The etch step (*O)3SiF + H(g) → (*O)2SiF• + *OH (H• breaking the Si-O back bond, from the O side) on amorphous SiO2 with 4.1 OH per nm² (at a site where one Si atom starts bonded to F at 1.58, O at 1.60, O at 1.61, O at 1.63 Å, 1.45 nm² cell) was studied in transition-state theory on ωB97M-V//r2SCAN+rVV10 (remark: r2SCAN+rVV10 missed its lab check on barriers; one patch of a glass that a learned potential made; one site of one small amorphous model; semilocal DFT tends to lower or remove radicals' barriers; the reference surface relaxed to a lower form; the surface is metastable, as it has a lower form), where its log10 of the rate per vacant site in s⁻¹ for barrier crossing from the gas phase, 1 Torr and 25 °C equals -23.6, its log10 of the rate per vacant site in s⁻¹ for barrier crossing from the gas phase, 1 Torr and 250 °C equals -11.2 and its log10 of the rate per vacant site in s⁻¹ for barrier crossing from the gas phase, 1 Torr and 600 °C equals -4.5.
The etch step (*Si)2(*SiCl)SiCl + HCl(g) → (*Si)(*SiCl)SiCl2 + *SiH (HCl breaking the Si-Si back bond; biaxially strained by +2%) on Si(100)-2×1 with the dangling bond of every dimer atom saturated by one Cl (1.23 nm² cell) was studied in transition-state theory on rev-vdW-DF2//r2SCAN+rVV10 (remark: r2SCAN+rVV10 missed its lab check on barriers), where its base-10 logarithm of the reaction rate in s⁻¹ per unoccupied site, starting from the gaseous reactant at 1 Torr and 25 °C equals -16.9, its base-10 logarithm of the reaction rate in s⁻¹ per unoccupied site, starting from the gaseous reactant at 1 Torr and 250 °C equals -8.5, its base-10 logarithm of the reaction rate in s⁻¹ per unoccupied site, starting from the gaseous reactant at 1 Torr and 600 °C equals -3.9, its log10 of the rate constant in s⁻¹ for passage from the adsorbed state through the TS at 25 °C equals -11.0 and its log10 of the rate constant in s⁻¹ for passage from the adsorbed state through the TS at 250 °C equals -1.8.
Within transition-state theory on HSE06-D3(BJ)//r2SCAN+rVV10, the reaction SiH3CH3(g) → SiH2CH3* + H* (dissociative adsorption) at the two atoms of one dimer (bare Si and bare Si) on clean silicon (001) 2×1 surface with one germanium atom just beneath the site (2.36 nm² cell) (remark: r2SCAN+rVV10 missed its lab check on barriers) is found to have a log₁₀ of the rate of crossing the barrier from the gas, per free site, in s⁻¹, at p = 1 Torr and T = 400 °C of 4.0, a log₁₀ of the rate of crossing the barrier from the gas, per free site, in s⁻¹, at p = 1 Torr and T = 600 °C of 3.6, a log₁₀ of the rate of crossing the barrier from the gas, per free site, in s⁻¹, at p = 1 Torr and T = 800 °C of 3.3, a log₁₀ of the rate of crossing the barrier from the gas, per free site, in s⁻¹, at p = 1 Torr and T = 1000 °C of 3.2, a common logarithm of the rate constant in s⁻¹ for the adsorbed reactant to cross the barrier at 400 °C of 9.6 and a common logarithm of the rate constant in s⁻¹ for the adsorbed reactant to cross the barrier at 600 °C of 10.2.